Simulation summary

PBEsol+DMFT at 600 K gives CrVO3 [R32, #155] (double counting: following, kelvin: 600) a share of the density of states projected onto magnetic ions at the poorer edge of that gap of 78 %.